Calculated properties

According to LAK + Landauer transport, C at the asymmetric 61.9° grain boundary (1 -5 5)/(-7 -1 1) (Σ17) in bcc Mo (minimum-energy arrangement found, solute density 2.82 atoms nm⁻²) (remark: the same calculation in r2SCAN missed its lab check on pure metals' clean boundaries) has an added area-specific resistance vs. the undoped boundary of 0.161 fΩ m², a RA product of 1.19 fΩ m², a mean electron reflection probability for incidence from the (1 -5 5) grain of 56.7 %, a mean electron reflection probability for incidence from the (-7 -1 1) grain of 59.2 % and a ballistic Landauer conductance per unit area of 0.4890 ×10¹⁵ S/m².

At the HSE06 on r2SCAN geometries level, an In atom (bonded to 5 O; to 6 O without the defect; 2.33 Å from the defect) at an O vacancy holding one H (charge +1; as H on metal; the missing O was bonded to 1 In, 1 Ga and 2 Zn; nearest metals Ga at 1.9 Å, In at 2.3 Å, Zn at 2.6 Å, Zn at 3.1 Å and In at 3.6 Å) in InGaZnO4 with an amorphous structure (remark: such values missed their lab check, which had only other elements; a learned potential made the glass; includes a lasting rearrangement of the glass) shows a ¹¹⁵In quadrupole coupling C_Q (eQV_zz/h) of -273 MHz.

At the r2SCAN+rVV10//rev-vdW-DF2 level, Ir(111) with adsorbed SiCl4 (remark: the same calculation in rev-vdW-DF2 missed its lab check) shows an adsorption energy E_ads (negative = bound) of -0.65 eV and a ΔE_form with HCl, SiH4 and H2 gases as the energy reference of -3.97 eV.

At the rev-vdW-DF2 level, the transition state for diffusion of B into the Si-terminated tetragonal MoSi2(112) surface (B coverage 1.2 atoms/nm², between the most stable surface site and the most stable subsurface site up to 2.15 Å deep) shows a B vib. freq. (fixed host, lower of 2 modes ⊥ to path) of 497 cm-1 and a higher of the two B vibrational frequencies perpendicular to the path (host atoms fixed) of 581 cm-1.

According to rev-vdW-DF2, atomic C coadsorbed with 13.9 preadsorbed O atoms per nm² on Rh(111) (in-plane cell area 1.01 nm²) (remark: an adsorbed atom has sunk below the surface) has a net adsorbate charge (Bader partitioning of the electron density) of -0.61 e, a work function shift upon adsorption of -0.06 eV and a highest adsorbate normal-mode frequency (harmonic approximation) of 620 cm-1.

According to transition-state theory on HSE06-D3(BJ)//r2SCAN+rVV10, trichloro(cyclopentadienyl)hafnium adsorbed on a full inhibitor layer of acetic acid (bound by AcOH + NH2* → C2H3O2* + NH3; 4.3 per nm²) on amorphous Si3N4 with 4.3 NH2 and 4.3 NH per nm² (1.16 nm² cell, gas at 10 Pa) (remark: not checked against measurements; one patch of a glass that a learned potential made; the slab has a lower form; with estimated vibrations) has a lg θeq for molecular adsorption at 250 °C, with no reactions considered of -6.9.

At the PBEsol + Landauer transport level, the boundary in a bicrystal of MnP-type NiSi twinned on (122) (remark: the same calculation in r2SCAN missed its lab check on pure metals' clean boundaries) shows a RA product of 1.49 fΩ m², a mean electron reflectivity of 47.0 % and a ballistic Landauer conductance per unit area of 0.3151 ×10¹⁵ S/m².

At the DFT (r2SCAN) level, the CsCl-type RuAl(110) / 6 atomic planes of rock-salt TiN(001) / CsCl-type RuAl(110) junction (bottom/middle/top, surface cell ratio 7:10:7, ε_max = 0.9%, in-plane rotation of close-packed rows between adjacent crystals 9° (lower interface), 9° (upper interface)) (remark: an idealized interface) shows an out-of-plane separation Δz between the adjoining surfaces of TiN and the upper RuAl of 2.42 Å, a shortest N-Al distance across the top TiN/RuAl interface of 2.42 Å, a shortest N-Ru distance across the top TiN/RuAl interface of 2.12 Å, a shortest Ti-Al distance across the top TiN/RuAl interface of 2.79 Å and a shortest Ti-Ru distance across the top TiN/RuAl interface of 2.25 Å.

According to r2SCAN+rVV10, a surface Cu atom (bonded to 8 Cu, and to 2 O of the adsorbate; 0.1 Å above the adsorbate-free surface's top heavy atom; one of 2 alike) beside reacted O3 (split into O (on Cu) and O2 (on Cu)) on bare Cu(100) (coverage 0.99 per nm²) (remark: other products may be lower) has a length of the shortest copper–copper bond of 2.49 Å, a largest bonded Cu–Cu distance of 2.66 Å, a length of the shortest copper–oxygen bond to the adsorbate of 2.00 Å and a d_max(Cu–O_ads) of 2.02 Å.

At the scalar-relativistic PBE0 level, the F–Cl pair (neutral atoms, isolated) (lowest-energy state found, with respect to the isolated atoms) (remark: not checked against measurements) shows an E_int at R = 1.4 Å of -1.535 eV and an E_int at R = 1.5 Å of -2.379 eV.

According to r2SCAN (VASP), Bi replacing Ge at the coherent twin interface with (111) twin plane in cubic Ge (germanium) [Fd-3m] (q = 0, including its carrier, as in heavily doped material) has a ΔV_rel at a site remote from the fault plane of 22.3 Å^3.

At the r2SCAN+rVV10 level, a free-standing (111) film of 8 cation layers cut from monoclinic (P21/c) ZrO2 (with 4 × (O replaced by 2 F) on each face per 49 Å² cell) (remark: not checked against measurements) shows an effective coordination number (ECN) in cation layer 1 from the surface, top and bottom averaged of 6.2, an effective coordination number (ECN) in cation layer 2 from the surface, top and bottom averaged of 6.7, an effective coordination number (ECN) in cation layer 3 from the surface, top and bottom averaged of 6.7 and an effective coordination number (ECN) in cation layer 4 from the surface, top and bottom averaged of 6.7.